Calculated properties

| crystal | system | functional | remark | entropy of sublimation at 298 K and 1 bar [J/(mol K)] |
|---|---|---|---|---|
| the sublimation 1/2 In2(C4H7O3)2(Me)4(s) → InC6H13O3(g) (C4H7O3 has SMILES COC(=O)C(C)[O-]) | molecular crystal, space group P21 | rev-vdW-DF2 | this method missed its lab check on differences between like compounds; probably too high, as the crystal has no thermal expansion or disorder | 232 |
| solid Ni(tmeda)(acac)2 | molecular crystal, space group Pc, 2 formula units per primitive cell | rev-vdW-DF2 | this method missed its lab check on differences between like compounds; probably too high, as the crystal has no thermal expansion or disorder | 256 |
| solid Cd(diglyme)(hfac)2 | molecular crystal in the P-1 structure, primitive cell of 4 formula units | rev-vdW-DF2 | this method missed its lab check on differences between like compounds; probably too high, as the crystal has no thermal expansion or disorder | 286 |
| sublimation Mg4(OiPr)4(Me)4(s) → Mg4(OiPr)4(Me)4(g) | molecular crystal in the P2/c structure, primitive cell of 2 formula units | rev-vdW-DF2 | this method missed its lab check on differences between like compounds; probably too high, as the crystal has no thermal expansion or disorder | 256 |